Simulation summary

the gas-phase dissociative electron attachment e⁻ + PMe2(NEt2) → PMe2 + NEt2⁻ was studied in r²SCAN-D4//ωB97X-D3(BJ) (remark: not checked against measurements), where its E_th (thermochemical, 0 K) equals 1.96 eV.

An O atom (bonded to 3 In and 1 Zn at 1.94 to 2.20 Å) in amorphous mixed oxide of indium, gallium and zinc in the atomic proportions 5:1:6 (defect-free, melt-quenched sample 1) was studied in LAK on r²SCAN geometries (remark: such values missed their lab check; a learned potential made the glass), where its ¹⁷O quadrupolar coupling constant C_Q equals 2.69 MHz.

Within HSE06-D3(BJ)//r²SCAN+rVV10, the reaction O-[C4H12NSi]* + MoO2Cl2 → O-MoOCl2(O[C4H12NSi])* at a full inhibitor layer of bis(dimethylamino)dimethylsilane (bound by SiMe2(NMe2)2 + H* → SiC4H12N* + C2H7N; 2.0 per nm²), less one molecule per cell, on β-Si3N4(0001) with surface group densities of 6.0 nm⁻² (OH) and 6.0 nm⁻² (NH) (surface cell area 1.50 nm²) (remark: not checked against measurements; the slab has a lower form) is found to have a transition-state level, with the zero of energy at the separated reactants of 1.54 eV, an E_a from the adsorbed state of 2.58 eV and an E(adsorbed products) − E(separated reactants) of -0.48 eV.

Within rev-vdW-DF2, SiH2* dissociation to SiH* and H* on the Co/Si-terminated CoSi(100) surface with 12.8 preadsorbed Si atoms per nm² (supercell area of 1.17 nm²) (remark: the surface itself rearranges) is found to have a breaking Si-H bond distance at the TS of 2.17 Å, a magnitude of the TS imaginary frequency with the slab atoms held fixed of 369 cm⁻¹, a q_Bader(ads) at the TS of -0.50 e and a ZPE correction to the forward barrier of -0.10 eV.

Within r²SCAN ΔSCF, a sulfur atom occupying an oxygen lattice site paired with an oxygen vacancy in zinc oxide ZnO (charge +2, atom: O with 4 Zn at 1.90 to 2.07 Å, 3.2 Å from the defect) (remark: such values missed their lab check) is found to have an O 1s XPS chemical shift relative to the defect-free host of 0.95 eV, an initial-state component of the oxygen 1s XPS chemical shift, referenced to the defect-free host of 1.07 eV and a core-hole screening component of the oxygen 1s XPS chemical shift vs. the defect-free crystal of -0.12 eV.

As-doped 2H-WSe2 (P63/mmc) with 1% of Se sites substituted (3.2×10²⁰ cm⁻³) (neutral dopants periodically arranged in the layered bulk, cell fixed to the undoped r2SCAN+rVV10 one, spin-orbit interaction omitted) was studied in TASK on r²SCAN+rVV10 geometries (remark: the same calculation in HSE06 missed its lab check), where its optical effective mass along c of the undoped host in the rigid-band approximation at the same hole concentration equals 0.917 m0 and its hole optical effective mass perpendicular to c from the rigid bands of the pristine host at equal carrier density equals 0.777 m0.

the reaction MoCl5* + H* → MoCl4* + HCl* on Mo/N-terminated β-Mo2N(001) was studied in harmonic transition-state theory on rev-vdW-DF2 (remark: this method missed its lab check on barriers; only an estimate, as no saddle converged; further bonds break past the saddle), where its log10 of the forward rate constant in s⁻¹ at 200 °C, per site at unit coverages equals -4.3, its log10 of the forward rate constant in s⁻¹ at 300 °C, per site at unit coverages equals -0.9, its log10 of the forward rate constant in s⁻¹ at 400 °C, per site at unit coverages equals 1.4 and its common logarithm of the rate constant of the back reaction in s⁻¹ per site, at 300 °C and unit coverages equals 7.1.

the gas-phase ion-pair formation e⁻ + CoCl2(PMe3) → CoCl(PMe3)⁺ + Cl⁻ + e⁻ was studied in B2GP-PLYP-D3(BJ)//ωB97X-D3(BJ) (remark: not checked against measurements), where its E_th (thermochemical, 0 K) equals 7.00 eV.

the dissociation of adsorbed MoH into adsorbed Mo and H on Si-terminated hexagonal MoSi2(10-11) was studied in RPBE//rev-vdW-DF2 (remark: this method puts whole depositions too far uphill), where its surface reaction energy ΔE, each adsorbate in its own cell equals -0.13 eV.

C on O's site next to C on O's site in monoclinic HfO2 (P21/c) (charge -1, spin 1/2, on the O site with 4 Hf at a mean 2.20 Å and the O site with 3 Hf at a mean 2.08 Å, about C1 symmetry, nucleus: O with 3 Hf at 2.02 to 2.14 Å, 2.97 Å from the atom with the most spin) was studied in DD-PBE0 on HSE06 geometries, where its Fermi contact hyperfine coupling a_iso of ¹⁷O equals -4.95 MHz, its anisotropic part b of the ¹⁷O hyperfine interaction (A∥ = a_iso + 2b) equals -3.34 MHz, its eQV_zz/h at the ¹⁷O nucleus equals 0.63 MHz and its integrated spin magnetization in the atom's Voronoi volume equals 0.027 electrons.

The ligand transfer F* + SOCl2 → Cl* + SOFCl, which hands Cl to a top Hf atom (originally bonded to 6 F) on HfF4(100) surface (1.52 nm² supercell) was studied in rev-vdW-DF2//r²SCAN+rVV10 (remark: not checked against measurements), where its energy of adsorption before the reaction step (negative if bound) equals -0.86 eV, its net reaction energy including product desorption, relative to the separated reactants equals 0.27 eV, its reaction energy from the separated reactants to the adsorbed products, before desorption equals -0.04 eV and its energy to desorb the gaseous product equals 0.31 eV.

The reaction Si-H + HCl → Si-Cl + H2 of one molecule with one Si-H bond in hydrogenated amorphous SiCN with 39 atomic percent hydrogen (simulated as Si36N22C28H54) (min. found across such bonds) was studied in PBE0-D3(BJ) on r²SCAN+rVV10 geometries (remark: barely checked against measurements; the glass is a bond-switching model; probably about 0.2 eV too low, to judge by coupled cluster on molecules), where its energy of the activated complex relative to the free gas and the bare glass equals 0.57 eV.